We ran r2SCAN+rVV10 on orthorhombic bismuth gallium selenide (BiGaSe) [Pnma] and found that its B0 is 34 GPa.
We ran DFT (r2SCAN) on KNaLaTaO5 [P4/nmm] and found that its B0 is 80 GPa.
We ran DFT (r2SCAN) on trigonal Tc-Fe compound Tc2Fe7 [P-3m1] and found that its B0 is 208 GPa.
We ran DFT (PBEsol) on Mg2Al7 [P-31m] and found that its B0 is 68 GPa.
We ran DFT (r2SCAN) on hexagonal Ge3Mn10Si3 [P-62m] and found that its B0 is 130 GPa.
We ran r2SCAN+U on orthorhombic Fe2MgO9P2 [Pnma] and found that its B0 is 79 GPa.
We ran DFT (r2SCAN) on tetragonal titanium nickel silicide (Ti4Ni4Si7) [I4/mmm] and found that its B0 is 184 GPa.
When orthorhombic rubidium indium antimonide (Rb3In2Sb3) [Cmcm] is calculated with DFT (r2SCAN), the B0 is 17 GPa.
When orthorhombic niobium tungsten boride (NbWB) [Cmcm] is calculated with DFT (r2SCAN), the B0 is 292 GPa.
We ran DFT (PBEsol) on ZrTi4N6 [C2/m] and found that its B0 is 241 GPa.
We ran DFT (r2SCAN) on orthorhombic calcium gallium germanide (Ca3GaGe3) [Imm2] and found that its B0 is 53 GPa.
When orthorhombic BaIn2S2Te2 [Cccm] is calculated with r2SCAN+rVV10, the B0 is 29 GPa.